Computed values

1. shandite-type Pd3Tl2S2, S_Tl⁰ center (6-fold site), 28-atom supercell, referenced to the pure elements: DFT (LDA) (remark: doubtful: it includes the strain energy of another functional's geometry) defect formation energy 1.1 eV
2. Sr10Si10O in C2/m: r2SCAN+D4+SOC density of states within about 0.4 eV of the Fermi level 0.285 states/eV per atom
3. Ta4NbWP6 in Imm2, neutral Nb-on-Ta antisite (site 2 of 4), 36-atom cell, from the pure elements: DFT-r2SCAN defect formation energy -0.2 eV
4. BaPb3 in R-3m, (0001) surface, t_film = 14.3 Å: rev-vdW-DF2 work function 3.4 eV
5. BaCu2Si in Pmmn, Cu_i⁰ center, 32-atom supercell, referenced to the pure elements: PET-MAD-S 1.6 (machine-learned potential) defect formation energy 1.3 eV
6. BaCuBiTe3 in P-1, Ti_Bi center, 1-in-6 replacement: MACE-MPA-0 (machine-learned potential) substitution energy -1.0 eV
7. Mg2NiAg in P4/mmm: DFT-PBEsol volume 16 Å³ per atom
8. NiTa2Se6, sheet: r2SCAN+SOC density of states within about 0.4 eV of the Fermi level 0.184 states/eV per atom
9. SrAl4O7 in C2/c, H_O center (site 1 of 4), 1-in-28 replacement: SevenNet-0 (machine-learned potential) substitution energy 5.0 eV
10. La2SnSe5 in Pbam, (100) surface, 4.0 Å film: HISS+SOC calculated smallest direct gap 1.808 eV
11. SrLaCuTe3 in P21/m, (010) surface, 4.4 Å film: r2SCAN+D3(BJ)-ATM electron affinity 3.0 eV
12. Ru2Co3Cu5 in P-6m2: TM density of states within about 0.4 eV of the Fermi level 0.748 states/eV per atom, spin polarisation near the Fermi level -11.45 %, largest spin moment on one atom 1.469 μB
13. VSnS2Se2 in Cm: rVV10 density of states within about 0.4 eV of the Fermi level 0.556 states/eV per atom, spin polarisation near the Fermi level 42.07 %, largest spin moment on one atom 0.798 μB
14. NpAsTe in P4/nmm, (100) surface, t_film = 8.1 Å: DFT-PBEsol surface energy 1.1 J/m²
15. LaPtAs in P63/mmc, neutral La vacancy, 24-atom cell: DFT-HSE06 density of states within about 0.4 eV of the Fermi level 0.278 states/eV per atom
16. GdNbO4 in I41/a, (001) surface, 5.5 Å film: DFT-HSE06 largest spin moment on one atom 6.912 μB
17. LaPt3Sb in I4mm, (100) surface, t_film = 8.3 Å: DFT-r2SCAN work function 3.9 eV
18. ordered GaP0.8As0.2 in I-4m2, (100) surface, t_film = 5.8 Å: DFT-HSE06 calculated smallest direct gap 1.390 eV [experiment: GaP0.8As0.2 (alloy, F-43m): smallest direct gap 2.44 eV (polycrystal, 1e+17 carriers per cm³, 300 K, electroreflectance)]
19. HfSe5 in Cmcm, sheet, 2 layers: SCAN work function 5.1 eV
20. Ti2FePt in P4/mmm, (110) surface, 6.0 Å film: DFT-HSE06 calculated band gap 0.0 eV
21. CoNi2Cu2 in P-3m1: EAM (force field) volume 11 Å³ per atom
22. Ga4NP2As in P3m1, Ga_i⁰ center, simulation box of 32 atoms: DFT-r2SCAN (remark: doubtful: a reported test of magnetic order or of stability may not show what is said of it) largest shift of a host atom 1.295 Å
23. LaFeSi2 in Cmcm, (001) surface, 4.0 Å film: HSE12s density of states within about 0.2 eV of the Fermi level 0.323 states/eV per atom, spin polarisation near the Fermi level 16.62 %, largest spin moment on one atom 2.943 μB
24. ordered SnS1.2Se0.8, 2D slab: HSE12 ionization potential 7.0 eV